Q: What does r2SCAN+rVV10 give for AgCrTe₂ (R3m)?
A: The largest principal effective mass of holes is 0.92 m_0, the energy separation between the highest and second-highest valence bands at the VBM k-point is 0.00 eV, the minimum interband spacing to the next-higher band over near-edge electron states is 0.44 eV and the smallest energy separation to the next band among states near the valence band maximum is 0.00 eV.

Q: What does r2SCAN+rVV10 give for In₄Te₄SeS (P1)?
A: The largest principal effective mass of holes is 2.43 m_0, the energy separation between the highest and second-highest valence bands at the VBM k-point is 0.23 eV, the minimum interband spacing to the next-higher band over near-edge electron states is 0.14 eV, the smallest energy separation to the next band among states near the valence band maximum is 0.14 eV, the absolute CBM offset between spin channels is 0.00 eV and the absolute VBM offset between spin channels is 0.00 eV.

Task: estimate the r2SCAN+rVV10 result for Be₂P₂S₆ (C2/m).
Answer: largest principal effective mass of holes 7.54 m_0, energy separation between the highest and second-highest valence bands at the VBM k-point 0.78 eV, minimum interband spacing to the next-higher band over near-edge electron states 0.39 eV, smallest energy separation to the next band among states near the valence band maximum 0.46 eV and average in-plane hole effective mass 0.42 m_0

Task: estimate the DFT (r2SCAN) result for Cs₂Tl₂V₂O₇ (P3̄m1).
Answer: largest principal effective mass of holes 1.66 m_0, energy separation between the highest and second-highest valence bands at the VBM k-point 0.77 eV, minimum interband spacing to the next-higher band over near-edge electron states 0.00 eV, smallest energy separation to the next band among states near the valence band maximum 0.67 eV, absolute CBM offset between spin channels 0.00 eV and absolute VBM offset between spin channels 0.00 eV

Q: What does r2SCAN+rVV10 give for CsMn4As3 (P4/mmm)?
A: The largest principal effective mass of holes is 42.55 m_0, the energy separation between the highest and second-highest valence bands at the VBM k-point is 0.00 eV, the minimum interband spacing to the next-higher band over near-edge electron states is 0.03 eV and the smallest energy separation to the next band among states near the valence band maximum is 0.00 eV.

Q: What does r2SCAN+rVV10 give for InTeI (P3m1)?
A: The largest principal effective mass of holes is 2.19 m_0, the energy separation between the highest and second-highest valence bands at the VBM k-point is 0.00 eV, the minimum interband spacing to the next-higher band over near-edge electron states is 2.95 eV and the smallest energy separation to the next band among states near the valence band maximum is 0.00 eV.

Task: estimate the DFT (r2SCAN) result for InAlO₃ (R3̄).
Answer: largest principal effective mass of holes 3.53 m_0, energy separation between the highest and second-highest valence bands at the VBM k-point 0.21 eV, minimum interband spacing to the next-higher band over near-edge electron states 3.16 eV and smallest energy separation to the next band among states near the valence band maximum 0.01 eV

Task: estimate the r2SCAN+rVV10 result for BaGa2Te4 (Cccm).
Answer: largest principal effective mass of holes 0.96 m_0, energy separation between the highest and second-highest valence bands at the VBM k-point 0.00 eV, minimum interband spacing to the next-higher band over near-edge electron states 1.34 eV, smallest energy separation to the next band among states near the valence band maximum 0.00 eV, absolute CBM offset between spin channels 0.00 eV and absolute VBM offset between spin channels 0.00 eV

Q: What does r2SCAN+rVV10 give for SrMg₂Sb₂ (P3̄m1)?
A: The largest principal effective mass of holes is 0.51 m_0, the energy separation between the highest and second-highest valence bands at the VBM k-point is 0.01 eV, the minimum interband spacing to the next-higher band over near-edge electron states is 1.14 eV, the smallest energy separation to the next band among states near the valence band maximum is 0.00 eV, the absolute CBM offset between spin channels is 0.00 eV and the absolute VBM offset between spin channels is 0.00 eV.

Q: What does DFT (PBE) give for YSeI (Pmmn)?
A: The largest principal effective mass of holes is 17.43 m_0, the hole density-of-states effective mass is 1.21 m_0, the energy separation between the highest and second-highest valence bands at the VBM k-point is 0.08 eV, the smallest energy separation to the next band among states near the valence band maximum is 0.02 eV and the limited density-of-states mass mde for electrons is 1.28 m_0.

Q: What does DFT (r2SCAN) give for KLi₂Sb (Pmmn)?
A: The largest principal effective mass of holes is 8.884 m_0, the energy separation between the highest and second-highest valence bands at the VBM k-point is 0.52 eV and the heaviest directional mass among electrons and holes is 8.88 m_0.

Q: What does DFT (r2SCAN) give for TlSbO₃ (R3̄)?
A: The largest principal effective mass of holes is 1.35 m_0, the energy separation between the highest and second-highest valence bands at the VBM k-point is 1.57 eV, the minimum interband spacing to the next-higher band over near-edge electron states is 1.94 eV and the smallest energy separation to the next band among states near the valence band maximum is 1.42 eV.

Q: What does r2SCAN+rVV10 give for orthorhombic indium monosulfide?
A: The largest principal effective mass of holes is 0.93 m_0, the energy separation between the highest and second-highest valence bands at the VBM k-point is 1.00 eV, the minimum interband spacing to the next-higher band over near-edge electron states is 0.63 eV, the smallest energy separation to the next band among states near the valence band maximum is 0.56 eV, the heavier-carrier mean m* is 0.45 m_0 and the e–h directional contrast is 9.1.

Task: estimate the DFT (r2SCAN) result for YH₂Se₂Br (P2₁/m).
Answer: largest principal effective mass of holes 17.47 m_0, energy separation between the highest and second-highest valence bands at the VBM k-point 0.59 eV, minimum interband spacing to the next-higher band over near-edge electron states 0.62 eV, smallest energy separation to the next band among states near the valence band maximum 0.48 eV, r2SCAN-calculated electron mass m*e in the lightest direction of the layer plane 0.43 m_0 and in-plane electron effective mass anisotropy m*_max/m*_min (r2SCAN) 2.8

Task: estimate the DFT (r2SCAN) result for scrutinyite-type stannic oxide.
Answer: largest principal effective mass of holes 11.97 m_0, energy separation between the highest and second-highest valence bands at the VBM k-point 0.13 eV, minimum interband spacing to the next-higher band over near-edge electron states 4.73 eV and smallest energy separation to the next band among states near the valence band maximum 0.00 eV

Task: estimate the DFT (r2SCAN) result for ordered Sn₀.₅Ge₀.₅I₂ (P2₁/m).
Answer: largest principal effective mass of holes 1.21 m_0, energy separation between the highest and second-highest valence bands at the VBM k-point 0.12 eV, minimum interband spacing to the next-higher band over near-edge electron states 0.00 eV, smallest energy separation to the next band among states near the valence band maximum 0.02 eV, absolute CBM offset between spin channels 0.00 eV and absolute VBM offset between spin channels 0.00 eV

Q: What does r2SCAN+rVV10 give for indium(I) iodide (Cmcm)?
A: The largest principal effective mass of holes is 0.69 m_0, the energy separation between the highest and second-highest valence bands at the VBM k-point is 1.12 eV, the minimum interband spacing to the next-higher band over near-edge electron states is 0.87 eV and the smallest energy separation to the next band among states near the valence band maximum is 0.79 eV.

Task: estimate the r2SCAN+rVV10 result for chalcopyrite copper iron selenide.
Answer: largest principal effective mass of holes 1.32 m_0, energy separation between the highest and second-highest valence bands at the VBM k-point 0.09 eV, minimum interband spacing to the next-higher band over near-edge electron states 0.06 eV and smallest energy separation to the next band among states near the valence band maximum 0.01 eV

Q: What does DFT (r2SCAN) give for AuCrSeS (R3m)?
A: The largest principal effective mass of holes is 0.64 m_0, the energy separation between the highest and second-highest valence bands at the VBM k-point is 0.00 eV, the minimum interband spacing to the next-higher band over near-edge electron states is 0.58 eV and the smallest energy separation to the next band among states near the valence band maximum is 0.00 eV.

Task: estimate the r2SCAN+rVV10 result for Tl₆O₂Se (P31m).
Answer: largest principal effective mass of holes 0.49 m_0, energy separation between the highest and second-highest valence bands at the VBM k-point 0.66 eV, minimum interband spacing to the next-higher band over near-edge electron states 0.32 eV, smallest energy separation to the next band among states near the valence band maximum 0.55 eV and avg. intralayer electron eff. mass 0.31 m_0

Task: estimate the r2SCAN+rVV10 result for Tl2TeO6 (P321).
Answer: largest principal effective mass of holes 2.88 m_0, energy separation between the highest and second-highest valence bands at the VBM k-point 0.04 eV, minimum interband spacing to the next-higher band over near-edge electron states 3.51 eV, smallest energy separation to the next band among states near the valence band maximum 0.00 eV, absolute CBM offset between spin channels 0.00 eV and absolute VBM offset between spin channels 0.00 eV

Task: estimate the r2SCAN+rVV10 result for SrCu₂GeSe₄ (Ama2).
Answer: largest principal effective mass of holes 2.32 m_0, energy separation between the highest and second-highest valence bands at the VBM k-point 0.41 eV, minimum interband spacing to the next-higher band over near-edge electron states 0.89 eV, smallest energy separation to the next band among states near the valence band maximum 0.28 eV and heaviest directional mass among electrons and holes 2.32 m_0

Q: What does r2SCAN+rVV10 give for Ag₂InAlTe₄ (I4̄)?
A: The largest principal effective mass of holes is 0.67 m_0, the energy separation between the highest and second-highest valence bands at the VBM k-point is 0.11 eV, the minimum interband spacing to the next-higher band over near-edge electron states is 1.16 eV, the smallest energy separation to the next band among states near the valence band maximum is 0.04 eV, the absolute CBM offset between spin channels is 0.00 eV and the absolute VBM offset between spin channels is 0.00 eV.

Q: What does r2SCAN+rVV10 give for HgAu₂I₄ (C222)?
A: The largest principal effective mass of holes is 4.66 m_0, the energy separation between the highest and second-highest valence bands at the VBM k-point is 0.67 eV, the minimum interband spacing to the next-higher band over near-edge electron states is 1.69 eV, the smallest energy separation to the next band among states near the valence band maximum is 0.60 eV, the heaviest directional mass among electrons and holes is 4.66 m_0 and the max(m*_DOS,e, m*_DOS,h) is 0.74 m_0.